Simulation summary

PBE0-D3(BJ)/SMD//B3LYP-D4 gives the aqueous cleavage of the Si-H bond of Si(SiH3)3-H (a cluster model of silicon) by F⁻ (3 further explicit waters, etchant at 1 mol/L, direct path with no adduct) (remark: this method missed its lab check) a Gibbs energy barrier at 25 °C (largest rise from the reactants or any minimum reached first) of 132.6 kJ/mol and a log10 of the Eyring rate per bond in s⁻¹ (25 °C, 1 mol/L of etchant) of -10.4.
PBE0-D3(BJ)/SMD//B3LYP-D4 gives the aqueous cleavage of the Si-C bond of Si(OH)3-CH(SiH3)2 (a cluster model of SiC or SiCO) by F⁻ (3 further explicit waters, etchant at 1 mol/L, associative path) (remark: this method missed its lab check) a Gibbs energy barrier at 25 °C (largest rise from the reactants or any minimum reached first) of 106.2 kJ/mol and a log10 of the Eyring rate per bond in s⁻¹ (25 °C, 1 mol/L of etchant) of -5.8.
ωB97M-V/SMD//B3LYP-D4 gives HF attack on a Si(GeH3)F2-GeH3 cluster representing SiGe with Si–Ge bond rupture in aqueous medium (3 additional explicit H₂O, etchant at 1 mol L⁻¹, associative reaction path) (remark: this method missed its lab check; ωB97M-V's barriers for Ge and SiGe are far above those from measured etch rates) a Gibbs energy barrier at 25 °C (largest rise from the reactants or any minimum reached first) of 62.0 kJ/mol, a log10 of the Eyring rate per bond in s⁻¹ (25 °C, 1 mol/L of etchant) of 1.9 and a log10 of the second-order Eyring rate constant per bond in L mol⁻¹ s⁻¹ (25 °C, dilute limit) of 1.9.
PBE0-D3(BJ)/SMD//B3LYP-D4 gives the aqueous cleavage of the Ge-H bond of Ge(GeH3)(OH)2-H (a cluster model of germanium) by HF2⁻ (3 further explicit waters, etchant at 1 mol/L, an alternative to the lowest path found, direct path with no adduct) (remark: this method missed its lab check; ωB97M-V's barriers for Ge and SiGe are far above those from measured etch rates) a Gibbs energy barrier at 25 °C (largest rise from the reactants or any minimum reached first) of 116.6 kJ/mol.